compound; system; theory; remark; result
unimolecular gas-phase decomposition of CF3COOH to CF3 + HOCO; parent molecule: trifluoroacetic acid; CCSD(T)//ωB97X-D3(BJ); not checked against measurements; bond dissociation energy (BDE) at 0 K 3.89 eV
the gas-phase dissociative electron attachment e⁻ + SiMe2(vinyl) → SiMe2 + C2H3⁻; -; CCSD(T)//ωB97X-D3(BJ); not checked against measurements; thermochemical threshold at 0 K 2.41 eV
surface reaction MoO(NH3)Cl2(ads) → MoO(NH3)Cl(ads) + Cl(ads) on the Mo/N-terminated (001) plane of β-Mo2N; -; rev-vdW-DF2; -; "r(Mo···Cl) of the scissile bond in the transition structure 3.35 Å; imaginary frequency of the transition state (magnitude, rigid slab) 41 cm-1; net QTAIM charge on the adsorbate in the transition state -1.07 e; ΔZPE‡ (forward) -0.01 eV"
bare a-InGaZnO4; Hf atom (bonded to 4 Cl, and to 2 O of the surface) of intact adsorbed HfCl4, coverage 0.86 per nm²; r2SCAN on r2SCAN+rVV10 geometries; one small patch, and a learned potential made the glass; "Bader charge on Hf in the ground state 2.50 e; Q_Bader of Hf (final state, incl. core-hole charge) 2.53 e; adsorbate's uptake of Bader electrons in response to core ionisation (overstates the charge transfer) 0.39"
CH2F2 adsorbed on hydroxylated anatase TiO2(001), with 4.7 terminal OH per nm²; coverage 0.78 per nm², intact; RPBE-D3//r2SCAN+rVV10; "not checked against measurements; the real surface's reconstruction is left out"; adsorption energy, negative when adsorption is favourable -0.30 eV
amorphous InGaZnO_x (In/Ga/Zn molar ratio 2/2/1); "O atom (bonded to 1 In, 1 Ga and 1 Zn; 2.23 Å from the defect) at interstitial H (charge +1; as a hydroxyl; nearest metals Ga at 2.4 Å, In at 2.6 Å, In at 2.7 Å, In at 3.0 Å and Ga at 3.3 Å)"; HSE06 on r2SCAN geometries; "such values missed their lab check; a learned potential made the glass; includes a lasting rearrangement of the glass"; ¹⁷O NMR quadrupolar coupling parameter C_Q 4.07 MHz
N dangling bond (backed by two Ga and one Al) with added H near the interface of SiO2 on the polar faces of Al0.25Ga0.75N; 1.1 Å into the Al0.25Ga0.75N from interface 2, the N face, (000-1), of Al0.25Ga0.75N against SiO2; r2SCAN; "one site in one model; shallow levels aren't counted; a lower structure may be missing"; stable charge state across the Al0.25Ga0.75N band gap 0.00 e
the gas-phase ion-pair formation e⁻ + Au(PH3) → Au⁻ + PH3⁺ + e⁻; -; ωB97M-V//ωB97X-D3(BJ); not checked against measurements; thermochemical threshold at 0 K 8.70 eV
Mo_Ru defect 2.1 Å below the Ru(0001) surface; -; rev-vdW-DF2; this method missed its lab check on pure metals; "Mo-for-Ru substitution energy vs. solid molybdenum and ruthenium -0.61 eV; seg. energy (ref. like site at depth 4.2 Å, negative favors this site) -0.38 eV"
P21/c ZrO2 co-doped with 3.12% Al and 3.12% Gd on the cation sublattice, charge-compensated by vacancies on 1.56% of O sites; stress-free, one quasi-random Zr30AlGdO63 cell; HSE06; "not checked against measurements; 4f levels left out"; computed energy gap (counting any defect levels) 5.27 eV
elementary step CH2N* + * → CH2* + N* on RuAl(100) with Al termination; -; harmonic transition-state theory on optB88-vdW//rev-vdW-DF2; the same calculation in rev-vdW-DF2 missed its lab check on barriers; "log10 of the forward rate constant in s⁻¹ at 200 °C -4.4; log10 of the forward rate constant in s⁻¹ at 300 °C -1.4; log10 of the forward rate constant in s⁻¹ at 400 °C 0.7; log10 kb (s⁻¹ per site, unit coverages) at 300 °C -0.9"
clean Ir(111) surface; O atom (bonded to H and C) of intact adsorbed acetic acid, coverage 0.98 per nm²; r2SCAN ΔSCF on r2SCAN+rVV10 geometries; not checked against measurements; "O 1s BE shift (adsorbate-free surface WF added, ref. O bound to H and C in AcOH gas) -1.46 eV; initial-state part of the O 1s shift (relative to O bonded to H and C in gaseous AcOH, after adding the adsorbate-free surface's work function) 1.54 eV; final-state (screening) part of the O 1s shift (relative to O bonded to H and C in gaseous AcOH, after adding the adsorbate-free surface's work function) -3.00 eV"